{"compound": "3C-CSi", "system": "substitutional magnesium on the silicon site, 3C polytype, charge +1, spin 3/2, about Td symmetry, nucleus: C with 3 Si at 1.86 Å and 1 Mg at 2.13 Å, with the most spin, mean of 4 alike", "method": "HSE06 hybrid DFT", "A_iso(¹³C) [MHz]": 12.8, "¹³C anisotropic hyperfine parameter b (A∥ = a + 2b) [MHz]": 14.8, "integrated spin magnetization in the atom's Voronoi volume [electrons]": 0.476, "s-projected spin magnetization within the atom's PAW sphere [electrons]": 0.014, "PAW-sphere p spin population of the atom [electrons]": 0.261}
{"compound": "Pt_Ta substitutional defect in amorphous Ta75Si25", "system": "averaged over sites", "method": "PBEsol on r²SCAN geometries", "remark": "not checked against measurements; a learned potential made the glass; sites were chosen for an easy hop of the host's atom", "solute–vacancy binding energy for an adjacent Ta vacancy (positive = attraction) [eV]": 0.14, "Em into a neighbouring V_Ta [eV]": 0.89, "vacancy-assisted diffusion activation energy measured from the Ta self-diffusion value (difference of migration barriers, less the binding to the vacancy) [eV]": 0.36}
{"compound": "amorphous phase of In-Ga-Zn-O with 1:3:6 cation stoichiometry", "system": "O atom (neighbours Ga at 1.87 Å (which has 4 O), Zn at 1.99 Å (4 O), Zn at 2.02 Å (4 O), Zn at 2.26 Å (3 O); 3.45 Å from the defect) at an O vacancy (charge 0; the missing O was bonded to 4 Zn; nearest metals Zn at 1.6 Å, Zn at 1.8 Å, Zn at 1.8 Å, Zn at 2.9 Å and Zn at 3.1 Å), 1 eV smearing, energy calibration from the experimental ZnO peak position", "method": "r²SCAN with half a core hole", "remark": "such values missed their lab check; a learned potential made the glass", "O K-edge absorption threshold (taken at a cross-section of 0.25 Mb) [eV]": 531.95, "center of mass of the O K-edge XAS spectrum between 528 and 548 eV [eV]": 538.73, "photon energy hν of the single maximum in the O K-edge photoabsorption cross-section [eV]": 536.8}
{"compound": "pristine (100) facet of Cu", "system": "ordered monolayer of the phosphonic acid C2H7O3P (R-PO(OH)2 → RPO3H* + ½ H2, R = ethyl)", "method": "optB88-vdW on rev-vdW-DF2 geometries", "remark": "this kind of calculation missed its lab check; at one density or more, a proton has passed between the heads, so the equation gives their average form", "surface coverage that minimizes the energy per molecule (out of 3.94, 4.51 and 5.26) [molecules/nm²]": 4.51}